First-principles data

Formula	System	Theory	Average DOS within approximately ±0.2 eV of the Fermi level [states/eV per atom]	Spin polarization near E$_F$ [%]	Highest spin magnetic moment among all atomic sites [Bohr magnetons]	E$_{strain}$ [meV per atom]	Shear stress [GPa]
K2NiF4-type distrontium ruthenate	+2.25% shear strain between [100] and [001]	DFT (PBE)	0.508	9.54	0.193	1.358	1.386